First-principles data

## amorphous In-Ga oxide (In:Ga = 2:1), O atom (bonded to 2 In and 1 Ga; 3.16 Å from the defect) at interstitial H (charge -1; as a hydroxyl; nearest metals Ga at 2.4 Å, In at 2.7 Å, In at 2.8 Å, Ga at 2.8 Å and In at 3.0 Å)
DFT (r2SCAN) results
remark: not checked against measurements; a learned potential made the glass; it may ionize in a larger cell; metals trap two of the electrons, and in HSE06 such forms are almost never as stable as charge +1; without the cell's charged background, about 0.2 eV higher per unit of positive charge; with the core hole its sign may differ
O 1s binding energy shift in the initial-state approximation, relative to the O mean in the pristine film: -0.44 eV
initial-state O 1s core-level shift (CLS) from the same atom's binding energy in the pristine structure: -0.03 eV

## amorphous In2O3, O atom (of a hydroxyl; neighbours In at 2.15 Å (which has 5 O), In at 2.17 Å (5 O); H at 0.974 Å; 0.97 Å from the defect) at interstitial H (charge -1; as a hydroxyl; nearest metals In at 2.6 Å, In at 2.7 Å, In at 2.9 Å, In at 3.2 Å and In at 3.2 Å)
DFT (r2SCAN) results
remark: not checked against measurements; a learned potential made the glass; metals trap two of the electrons, and in HSE06 such forms are almost never as stable as charge +1; includes a lasting rearrangement of the glass; without the cell's charged background, about 0.2 eV higher per unit of positive charge; with the core hole its sign may differ
O 1s binding energy shift in the initial-state approximation, relative to the O mean in the pristine film: 0.38 eV
initial-state O 1s core-level shift (CLS) from the same atom's binding energy in the pristine structure: 0.01 eV

## amorphous In-Ga oxide (In:Ga = 1:5), O atom (bonded to 2 In and 1 Ga; 3.18 Å from the defect) at an O vacancy holding one H (charge +1; as H on metal; the missing O was bonded to 1 In and 2 Ga; nearest metals Ga at 2.0 Å, In at 2.1 Å, Ga at 3.0 Å, Ga at 3.1 Å and Ga at 3.6 Å)
DFT (r2SCAN) results
remark: not checked against measurements; a learned potential made the glass; without the cell's charged background, about 0.2 eV higher per unit of positive charge; with the core hole its sign may differ
O 1s binding energy shift in the initial-state approximation, relative to the O mean in the pristine film: -0.05 eV
initial-state O 1s core-level shift (CLS) from the same atom's binding energy in the pristine structure: 0.21 eV

## amorphous Ga-Zn-O with Ga:Zn = 1:2, O atom (neighbours Zn at 1.95 Å (which has 4 O), Zn at 1.95 Å (4 O), Zn at 1.99 Å (3 O), Zn at 2.06 Å (4 O); 2.98 Å from the defect) at an O vacancy (charge 0; the missing O was bonded to 1 Ga and 2 Zn; nearest metals Zn at 1.3 Å, Ga at 1.6 Å, Zn at 1.7 Å, Zn at 3.4 Å and Ga at 3.5 Å)
DFT (r2SCAN) results
remark: not checked against measurements; a learned potential made the glass; with the core hole its sign may differ
O 1s binding energy shift in the initial-state approximation, relative to the O mean in the pristine film: -0.70 eV
initial-state O 1s core-level shift (CLS) from the same atom's binding energy in the pristine structure: -0.35 eV